First-principles data

HSE06 on r2SCAN+rVV10 geometries predicts that an unsupported (-101) nanosheet comprising 8 cationic layers of m-Hf0.5Zr0.5O2 (P21/c) (Hf and Zr in alternate planes, bare) (remark: not checked against measurements; the k-mesh can miss a band edge) has an average bulk-based EA of the two surfaces of 2.02 eV.
r2SCAN+rVV10 predicts that a t-ZrO2 (112) slab in vacuum (P42/nmc, 8 cation layers) (indexed on a 3.6 × 3.6 × 5.2 Å cell, with 2 × (O replaced by 2 F) on each face per 37 Å² cell) (remark: not checked against measurements; the k-mesh can miss a band edge) has an average bulk-based EA of the two surfaces of 4.87 eV.
r2SCAN+rVV10 gives an unsupported (-111) nanosheet comprising 5 cationic layers of m-HfO2 (P21/c) (with 1 H2O taken up on each face per 44 Å² cell) (remark: not checked against measurements; sensitive to the arrangement of H; the k-mesh can miss a band edge) an average bulk-based EA of the two surfaces of 1.89 eV.
r2SCAN+rVV10 predicts that a free-standing (0001) film of 4 cation layers cut from α (corundum, R-3c) Ga2O3 (indexed on a 5.0 × 5.0 × 13.4 Å cell, bare) (remark: not checked against measurements; the k-mesh can miss a band edge) has an average bulk-based EA of the two surfaces of 3.59 eV.